- AcZnPO (space group P4/nmm, tetragonal), (100)-oriented surface, 14.3 Å film: HISS theoretical band gap 1.9 eV
- IrRh2Co5 (space group C2221): DFT (r2SCAN) density 11.58 g/cm³, mean distance to the nearest neighbour 2.555 Å, lattice constant a 5.164 Å, lattice constant b 14.89 Å, lattice constant c 5.165 Å, mean distance from Rh to its 12 nearest neighbours 2.615 Å
- Sr2Au4AlSn3 intermetallic (space group P-4m2, tetragonal), Eu(Sr) defect, 1 in 6: mBEEF density of states within about 0.4 eV of the Fermi level 0.495 states/eV per atom, spin polarisation near the Fermi level 26.04 %, net spin moment of the cell 7.071 μB, largest spin moment on one atom 6.701 μB
- MgRh2Si (magnesium rhodium silicide) (space group P4/mmm, tetragonal): WC density of states within about 0.4 eV of the Fermi level 0.351 states/eV per atom
- Ti5MnPt6 intermetallic (space group Immm, orthorhombic), (001)-oriented surface, 5.9 Å film: BEEF-vdW (remark: doubtful: it includes the strain energy of another functional's geometry) surface energy 2.0 J/m2
- SnTeS4, neutral Sn vacancy in a sheet, 36-atom cell: HLE16 ionization potential 7.8 eV
- Y6In2C (yttrium indium carbide) (space group Fm-3m, cubic), (111)-oriented surface, 16.8 Å film: HISS theoretical band gap 0.0 eV
- molybdenum trioxide-II (space group P21/m, monoclinic), Mg(Mo) defect, 1 in 8: r2SCAN+rVV10 lattice constant a 4.026 Å, lattice constant b 3.657 Å, lattice constant c 7.426 Å, mean distance from the doped site to its 4 nearest neighbours 1.966 Å, change in volume per atom 7.994 %
- TaNb2N3 (space group Imm2), neutral Ta vacancy, 24-atom cell: TPSS density of states within about 0.4 eV of the Fermi level 0.287 states/eV per atom
- Ti2NbCo6Pt3 intermetallic (space group Pm, monoclinic), Cu(Pt) defect (next to 8 Co, 2 Nb and 2 Ti), 1 in 6: SOGGA11 (remark: doubtful: it includes the strain energy of another functional's geometry) substitution energy 1.3 eV
- PtCuAl2 intermetallic (space group Fm-3m, cubic), neutral V(Pt) defect, 32-atom cell: TM density of states within about 0.4 eV of the Fermi level 0.234 states/eV per atom
- Au5Ag2 intermetallic (space group C2/c, monoclinic), (001)-oriented surface, 7.5 Å film: rev-vdW-DF2 theoretical band gap 0.0 eV
- orthorhombic silicon disulfide (space group Ibam, orthorhombic), Ge(S) defect, 1 in 24: MACE-MPA-0 (machine-learned potential) (remark: doubtful: it includes the strain energy of another functional's geometry) substitution energy 2.8 eV
- Ag5Al3 intermetallic (space group R3m, rhombohedral), (11-20)-oriented surface, 7.3 Å film: DFT (r2SCAN) work function 4.3 eV
- Zr7Te (space group Fm-3m), Cl substituting for Te, 1 in 4: r2SCAN+SOC (remark: doubtful: it includes the strain energy of another functional's geometry) substitution energy 1.8 eV
- Ba2ZnGa4Si3 (space group P-4m2), neutral Si vacancy (4-fold site), 30-atom cell, from the pure elements: DFT (r2SCAN) formation energy -0.2 eV
- HT-TiPtGe (space group Pnma): DFT-LDA density of states within about 0.4 eV of the Fermi level 0.493 states/eV per atom
- Mg2Hg4Se5S (space group P1, triclinic): hybrid DFT (HSE06) formation energy -0.7 eV/atom
- MgPt5Sn intermetallic (space group P4/mmm, tetragonal), neutral Pt(Mg) defect, 28-atom cell, from the pure elements: PET-OMAD-S (machine-learned potential) formation energy 2.4 eV
- VRu3Si2 (vanadium ruthenium silicide) (space group P4/mmm, tetragonal): rMS-RPBEl (remark: doubtful) largest spin moment on one atom 0.925 μB
- Ca3Au2AgIn3 intermetallic (space group P-62m, hexagonal), (10-10)-oriented surface, 20.5 Å film: hybrid DFT (HSE06) (remark: doubtful: it includes the strain energy of another functional's geometry) surface energy 0.9 J/m2
- CsInVCl6 (cesium indium vanadium chloride) (space group P312, trigonal): DFT (PBEsol) (remark: not the ground state; doubtful) hole mass (harmonic mean over directions) 5.442 m_e
- BaCu2Ga5 intermetallic (space group Immm, orthorhombic): optPBE-vdW (remark: doubtful: it includes the strain energy of another functional's geometry) formation energy -0.3 eV/atom
- MgPb3S2Se2 (space group R-3m, rhombohedral), (10-10)-oriented surface, 5.9 Å film: r2SCAN+rVV10 (remark: doubtful: it includes the strain energy of another functional's geometry) surface energy 0.6 J/m2